Calculated properties

We ran PET-OMat-S (machine-learned potential) on the (100) surface plane of WRhPt in Imm2, no. 44 (4.1 Å slab) and found that its surface energy is 2.52 J/m2.

When a neutral vacancy on the silver sublattice (V(Ag)) (14-fold site) in Mg4Ag3Ge in R-3m, no. 166 (simulation box of 32 atoms) is calculated with PBEsol, the density of states within about 0.4 eV of the Fermi level is 0.285 states/eV per atom.

We ran SOGGA11 on Sr2Cu7AgAs4 in C2/m, no. 12 (dopants on nearby sites) and found that its density of states within about 0.4 eV of the Fermi level is 0.241 states/eV per atom.

When a neutral interstitial hydrogen atom (H(i)) in Y10Sn3As3 in P-62m, no. 189 (simulation box of 32 atoms) is calculated with AM05, the density of states within about 0.4 eV of the Fermi level is 0.718 states/eV per atom.

When a germanium atom occupying a boron lattice site (Ge(B)) in AlB3N4 in P-43m, no. 215 (sublattice concentration 1/12) is calculated with mBEEF, the substitution energy is 5.48 eV.

When the (001) surface plane of Ta2W3 in P4/mmm, no. 123 (8.0 Å slab) is calculated with EAM (force field), the surface energy is 2.90 J/m2.

We ran rev-vdW-DF2 on the (11-20) surface plane of TaNbCN in P3m1, no. 156 (8.9 Å slab) and found that its work function is 4.50 eV.

We ran r2SCAN on the (100) surface plane of MgZn2S2Se in Imm2, no. 44 (5.8 Å slab) and found that its electron affinity is 3.23 eV.

When TiNi5 in Cmmm, no. 65 is calculated with PBEsol+DMFT, the largest lasting moment of a d shell in the paramagnet is 0.138 μB, the largest instantaneous moment of a d shell is 1.610 μB and the mass enhancement of the quasiparticles is 1.609.

We ran HSE06 on the (001) surface plane of YCu4 in I4/mmm, no. 139 (4.4 Å slab) and found that its calculated band gap is 0.00 eV.

We ran r2SCAN+rVV10+SOC on the (100) surface plane of LaTl5S4 in C2/m, no. 12 (16.6 Å slab) (remark: doubtful: it includes the strain energy of another functional's geometry) and found that its surface energy is 0.23 J/m2.

We ran PBEsol on the (100) surface of SrZnO2 in Pnma (5.8 Å film) (remark: doubtful: the cells may differ in a second way, such as a distortion that only some of them made, so their differences needn't come from the stated change) and found that its surface energy is 1.03 J/m2.

We ran r2SCAN on TaMoCo3Al7 in P1, no. 1 and found that its density of states within about 0.4 eV of the Fermi level is 0.666 states/eV per atom.

We ran PBEsol on a silicon atom occupying an indium lattice site (Si(In)) (site 1 of 3) in In5Sn3 in P4/mmm, no. 123 (sublattice concentration 1/20) (remark: doubtful) and found that its substitution energy is 0.90 eV.

When the (110) surface of MnFe4Al3 in P4/mmm (9.9 Å film) is calculated with PBEsol, the surface energy is 2.47 J/m2.

When a thin (0001)-oriented layer of gadolinia (Gd2O3) (thickness ~12 Å, S replacing the outermost O atoms) is calculated with LAK, the largest spin moment on one atom is 6.721 μB.

When the (001) surface plane of BiGaO3 in Pcca, no. 54 (9.9 Å slab) is calculated with r2SCAN+SOC (remark: doubtful: it includes the strain energy of another functional's geometry), the surface energy is 1.39 J/m2.

When a thin (10-11)-oriented layer of hafnium diboride (HfB2) (thickness ~15 Å, Zr replacing the outermost Hf atoms) is calculated with N12, the density of states within about 0.2 eV of the Fermi level is 0.188 states/eV per atom.

We ran r2SCAN on the (10-10) surface plane of Ti2Ge in P-62m, no. 189 (17.9 Å slab) and found that its surface energy is 2.28 J/m2.

When CsSnSb in C2/m, no. 12 is calculated with PBEsol, the bulk modulus is 16 GPa.

When H8N2IBr in P4mm, no. 99 is calculated with RPA@r2SCAN, the energy of mixing from H4NI and H4NBr in the P4/nmm structure is 5.537 meV/atom.

We ran PBEsol+DMFT on MnV2Co4Ga in I4mm, no. 107 and found that its calculated band gap is 0.00 eV.

We ran PBEsol on the (010) surface of CoAsS in Pca21 (5.5 Å film) and found that its electron affinity is 4.50 eV.

We ran PBEsol on the (11-20) surface plane of Y2SnC in P6_3/mmc, no. 194 (3.6 Å slab) and found that its surface energy is 1.05 J/m2.

When a neutral F vacancy in PbBiO2F in P21/m (30-atom cell) is calculated with PBEsol (remark: doubtful), the net spin moment of the cell is 0.333 μB and the largest spin moment on one atom is 0.022 μB.

We ran MS-B86bl on the (100) surface of B11 TiAu in P4/nmm (9.9 Å film) and found that its calculated band gap is 0.00 eV.

When BaPd4Ge4 in I4/m is calculated with WC, the density of states within about 0.2 eV of the Fermi level is 0.306 states/eV per atom.

We ran PBEsol on the (110) surface plane of Nb5Pt4Cu in P4/mmm, no. 123 (5.9 Å slab) and found that its work function is 4.40 eV.

When Nb4MoSSe9 in R3m, no. 160 is calculated with rVV10, the lattice constant a is 3.467 Å and the lattice constant c is 95.87 Å.

We ran PBEsol on the (11-20) surface plane of Co4Cu3 in R-3m, no. 166 (3.7 Å slab) and found that its magnetic moment is 1.03 μB/atom.

We ran HSE06 on a thin (11-20)-oriented layer of KBaBi (~12 Å thick) and found that its electron affinity is 2.31 eV.

When a neutral vacancy on the sulfur sublattice (V(S)) (site 1 of 4) in HfSn3S4Se4 in P3m1, no. 156 (simulation box of 36 atoms) is calculated with rev-vdW-DF2 (remark: doubtful), the net spin moment of the cell is 0.247 μB and the largest spin moment on one atom is 0.045 μB.